DFT results

| Crystal | Space group | Theory | Computed min. direct gap [eV] |
|---|---|---|---|
| CuAs2F12 | #2 | r²SCAN+rVV10 | 1.36 |